Computed values

formula & symmetry & case & functional & remark & result & expt. \\
\hline
RuRhTe4 & P21/c & (010) surface, 12.8 Å film & MACE-MPA-0 (machine-learned potential) & - & γ$_{surf}$ 0.68 J m-2 & - \\
Zn$_2$SiO$_4$ phase II & - & Cd$_{\mathrm{Si}}$ defect, 1 in 4 & DFT-PBEsol & - & calculated max. energy gap near E$_F$ 2.005 eV; calculated HOMO-LUMO gap 0.000 eV & undoped Zn2SiO4 (willemite, R-3): band gap = 5.4 eV \\
intermetallic Hf$_2$V$_3$Fe & R$\bar{3}$m & Zr$_{\mathrm{Hf}}$ defect, 1 in 8 & PET-MAD-S 1.6 (machine-learned potential) & - & substitution energy E$_{sub}$ 0.09 eV & - \\
CaBiS$_2$Br(010) surface & C2/m & 6.0 Å film & DFT-r2SCAN & - & γ$_{surf}$ 0.67 J m-2 & - \\
nickel oxide NiO$_2$ & P6$_3$mc & two-dimensional structure, 1 layer & HSE06+D3 & - & VBM depth below vacuum 9.85 eV & - \\
B$_2$NP & Pmc2$_1$ & Te$_{\mathrm{P}}$ defect, 1 in 16 & DFT-HSE06 & - & calculated max. energy gap near E$_F$ 1.521 eV; calculated HOMO-LUMO gap 0.000 eV & - \\
Ag2SeO4 & Fddd & (001) surface, 6.3 Å film & HISS & doubtful: it includes the strain energy of another functional's geometry & γ$_{surf}$ 0.31 J m-2 & - \\
intermetallic Pd$_6$AuSn$_{12}$ & R$\bar{3}$ & neutral Au$_{\mathrm{Pd}}$ defect, 38-atom cell & DFT (LDA) & doubtful & average DOS within approximately ±0.4 eV of the Fermi level 0.477 states/eV per atom & - \\
Ag$_2$Ga$_2$Se$_3$Po & C2 & neutral V$_{\mathrm{Se}}$ defect (site 1 of 2), 32-atom cell & DFT-HSE06 & - & calculated max. energy gap near E$_F$ 1.006 eV; calculated HOMO-LUMO gap 1.006 eV & - \\
intermetallic Mg$_3$RhCu$_2$(10$\bar{1}$0) surface & P$\bar{3}$m1 & 15.2 Å film & PET-OMAD-S (machine-learned potential) & - & γ$_{surf}$ 1.25 J m-2 & - \\
In6P2As3Sb & P2/m & (110) surface, 3.4 Å film & DFT-PBEsol & - & VBM depth below vacuum 4.61 eV & - \\
Pt6 V1 W1 & P6̄m2 & neutral vanadium-on-Pt antisite defect (site 1 of 2), 24-atom cell & DFT-r2SCAN & - & average DOS within approximately ±0.4 eV of the Fermi level 0.787 states/eV per atom & - \\
intermetallic TiAlCoCu$_2$ & Cmcm & - & MACE-MPA-0 (machine-learned potential) & - & Hill shear modulus 62.10 GPa; polycrystalline Young's modulus (Hill) 164.2 GPa; max. Γ phonon freq. (computed cell) 328.6 cm-1; energy of mixing ΔE$_{mix}$ (reference states: Ti$_2$CoCu$_2$ and Al$_2$CoCu$_2$, both in space group I4/mmm) -100.7 meV per atom; isotropic Poisson ratio (VRH) 0.322; aggregate compressional wave velocity V$_P$ 5.922 km s⁻¹ & - \\
barium indium rhenium oxide Ba$_2$InReO$_6$ & Fm$\bar{3}$m & - & r2SCAN+D3(BJ) & - & average DOS within approximately ±0.4 eV of the Fermi level 0.327 states/eV per atom; spin polarisation of the electronic states near the Fermi level 99.99 %; largest on-site spin moment 1.118 μ_B & - \\
Ag3Pd3InSb & Imm2 & - & DFT-PBEsol & - & volume per atom 17.0 Å³/atom & - \\
MgCdZnSe3 & P63mc & neutral H interstitial, 36-atom cell, from the pure elements & DFT-PBEsol & - & formation enthalpy 1.87 eV & - \\
cesium lithium copper bromide CsLiCu$_2$Br$_4$ & I222 & neutral V$_{\mathrm{Cu}}$ defect, 32-atom cell & DFT-PBEsol & - & calculated max. energy gap near E$_F$ 2.565 eV; calculated HOMO-LUMO gap 0.000 eV & - \\
calcium ruthenium boride CaRuB & P4/nmm & (101) surface plane, 10.6 Å film & DFT-HSE06 & doubtful: it includes the strain energy of another functional's geometry & γ$_{surf}$ 1.23 J m-2 & - \\
lanthanum silver antimonide LaAgSb$_2$ & P4/nmm & - & MACE-MPA-0 (machine-learned potential) & - & volume per atom 27.1 Å³/atom & - \\
intermetallic CrNi$_{14}$Cu & P4/mmm & neutral N$_{\mathrm{i}}$ defect, 32-atom cell, from the pure elements & r2SCAN+rVV10 & - & formation enthalpy 0.44 eV & - \\
intermetallic Ni$_4$Cu(110) surface & I4/m & 3.9 Å film & vdW-DF-cx & doubtful: it includes the strain energy of another functional's geometry & γ$_{surf}$ 3.33 J m-2 & - \\
intermetallic Au$_3$Ag$_8$ & - & (100) surface slab, about 9 Å thick ({510} on the underlying cubic axes), with Cu for the outermost Ag & DFT-HSE06 & - & calculated band gap 0.00 eV & - \\
Ge$_5$Si$_7$ & Pmm2 & Sn$_{\mathrm{Ge}}$ defect (site 4 of 5), 10% Sn & DFT-r2SCAN & - & calculated max. energy gap near E$_F$ 0.540 eV; calculated HOMO-LUMO gap 0.540 eV & - \\
vanadium gallium carbide V$_{10}$Ga$_6$C & P$\bar{3}$1m & Ta$_{\mathrm{V}}$ defect (site 1 of 3), 1 in 20 & DFT-HSE06 & - & average DOS within approximately ±0.4 eV of the Fermi level 0.488 states/eV per atom & - \\
WPt6In & P4/mmm & Ga substituting for In, 1 in 4 & r2SCAN+SOC & - & average DOS within approximately ±0.4 eV of the Fermi level 0.581 states/eV per atom & - \\
intermetallic TaMoCuAl$_8$ & Cm & neutral V$_{\mathrm{Al}}$ defect (next to 8 Al, 2 Mo and 2 Ta), 33-atom cell, from the pure elements & PET-OMat-S (machine-learned potential) & - & formation enthalpy 1.72 eV & - \\
strontium copper nickel fluoride SrCuNiF$_6$ & C2 & neutral Cu$_{\mathrm{i}}$ defect, 27-atom cell & r2SCAN+rVV10 & - & total spin moment m$_s$ of the cell 8 μ_B; largest on-site spin moment 1.746 μ_B & - \\
SbS$_2$ & C2/m & two-dimensional structure, 2 layers & HSE06+D3 & - & calculated band gap 1.95 eV & - \\
Ga$_3$AlP$_2$Sb$_2$ & R3m & - & DFT-PBEsol & - & elastic stiffness constant C$_{33}$ 134.2 GPa; elastic stiffness constant C$_{44}$ 32.55 GPa; isotropic Poisson ratio (VRH) 0.260; Vickers hardness H$_V$ from an empirical formula 5.422 GPa; aggregate compressional wave velocity V$_P$ 4.896 km s⁻¹; transverse elastic wave velocity in the polycrystal 2.788 km s⁻¹ & - \\
lanthanum copper manganese germanide La$_2$Cu$_3$MnGe$_4$ & C222 & In$_{\mathrm{Ge}}$ defect (site 1 of 3), 1 in 12 & DFT-r2SCAN & - & substitution energy E$_{sub}$ 0.36 eV & - \\
chromium carbide Cr$_{23}$C$_6$ & Fm$\bar{3}$m & Mo$_{\mathrm{Cr}}$ defect (3-fold site), 1 in 23 & DFT-PBEsol & - & substitution energy E$_{sub}$ 0.80 eV & - \\
Ti5GaSb2 & I4/mcm & - & DFT-PBEsol & - & volume per atom 17.2 Å³/atom & - \\